Computed values

Hf in P63/mmc, no. 194, La replacing Hf at the I2 fault, (0001) plane,; PBEsol on r2SCAN geometries (remark: not checked against measurements); ΔE_seg (site adjacent to the fault plane, nearest position, negative = segregation favored) -0.349 eV
CCCC(ads) → CCC(ads) + C(ads) on mixed-terminated (Ni/Si) NiSi(111); r2SCAN+rVV10//rev-vdW-DF2 (remark: not checked against measurements; the surface itself rearranges); reaction energy with each species adsorbed separately -0.32 eV
the gas-phase reaction NbF → Nb + F; a collision-limit estimate on CCSD(T)//PBE0-D3(BJ) (remark: not checked against measurements; spin-orbit coupling is treated only roughly); log10 k∞ (s⁻¹), upper bound, 200 °C -47.1; log10 k∞ (s⁻¹), upper bound, 300 °C -36.2; log10 k∞ (s⁻¹), upper bound, 400 °C -28.6
diamond cubic Si in Fd-3m, no. 227, substitutional In adjacent to a Na interstitial, most stable configuration of each charge state; r2SCAN; relaxation volume in charge state 0 24.9 Å³; formation energy sensitivity to equibiaxial tensile strain in the (001) plane for the defect with charge 0, ∂E_form/∂ε -191 meV/%; dE_f/dε for uniaxial stress ∥ [110] (ε > 0 in tension, q = 0, min. over orientations) -98 meV/%; rate of change of the formation energy with uniaxial-stress tensile strain along [110], q = 0, highest value over orientations -81 meV/%